Simulation summary

calcium silver tin sulfide (CaAg₂SnS₄) [I4̄2m, tetragonal] | r2SCAN+rVV10 and r2SCAN | max. longitudinal piezo coefficient e: 0.45 C/m² | max. longitudinal piezo coefficient d: 18.9 pC/N | highest piezoelectric d constant for shear deformation: 53.1 pC/N | absolute value of the hydrostatic piezoelectric charge coefficient: 0.0 pC/N | maximum longitudinal g coefficient: 209 mV m/N | highest thickness coupling coefficient k_t²: 3.7 %
magnesium indium aluminum oxide (MgInAlO₄) [P4₁22, tetragonal] | r²SCAN | static relative permittivity: 9.6
silver palladium fluoride (AgPdF₄) [C2/m, monoclinic] | r2SCAN and HSE06 | maximum polar LO phonon wavenumber: 593 cm-1
Mg₂SiO₄ [P3̄m1, trigonal], positive charge carriers (holes) | HSE06 + spin-orbit coupling | peak relaxation-time-normalized power factor at 300 K: 6.7 ×10¹⁰ W/(m K² s) | peak relaxation-time-normalized power factor at 600 K: 13 ×10¹⁰ W/(m K² s) | peak relaxation-time-normalized power factor at 900 K: 15 ×10¹⁰ W/(m K² s)
SrPt4As6 [C2/c] | HSE06 + spin-orbit coupling | undoped thermopower S at 300 K with relaxation time inversely proportional to the DOS: -394 uV/K | undoped thermopower S at 600 K with relaxation time inversely proportional to the DOS: -296 uV/K | undoped thermopower S at 900 K with relaxation time inversely proportional to the DOS: -244 uV/K
Cs₂LiPO₄ [Cmc2₁, orthorhombic], 300 K | r²SCAN | cubic anharmonic force as a percentage of the harmonic force at classical thermal displacements: 16 | percentage contribution of four-phonon processes to the scattering of heat-carrying phonons: 17 | percentage contribution of tunneling to thermal conductivity: 15
CsMnF₄·2H₂O [C2/c, monoclinic] | r2SCAN+U and HSE06 | static relative permittivity: 5.0
rock-salt MgS [Fm3̄m, cubic] | r²SCAN | mass-specific isochoric heat capacity at 298 K: 0.796 J/g·K